Simulation summary

Q: What does HSE06+D3 give for a 2D form of 3R-Lu₂CCl₂ (1 layer)?
A: The electron affinity is 4.43 eV.

Q: What does LDA give for the FeSbSe (010) surface (space group P2₁/c) (12.1 Å film)?
A: The electron affinity is 4.69 eV.

Q: What does r²SCAN give for the (10-11) surface of LaYO3 (space group R-3) (9.8 Å film)?
A: The electron affinity is 0.84 eV.

Q: What does r²SCAN+D3(BJ) give for a sheet of HfSn4SSe9 (space group Cm) (1 layer) (remark: doubtful)?
A: The electron affinity is 5.53 eV.

Task: estimate the SCAN result for the InAlAsSb (110) surface (space group Pmn2₁) (3.7 Å film).
Answer: electron affinity 3.60 eV

Task: estimate the r²SCAN result for the ordered Cd₀.₅Hg₀.₅S (101̄0) surface (space group R3̄m) (7.1 Å film).
Answer: electron affinity 4.61 eV

Task: estimate the r²SCAN+rVV10 result for a sheet of HfSnPtS6 (space group P312) (1 layer).
Answer: electron affinity 4.93 eV

Task: estimate the HSE06 result for the ordered PbS₀.₅Se₀.₅ (100) surface (space group P4/nmm) (13.0 Å film).
Answer: electron affinity 3.31 eV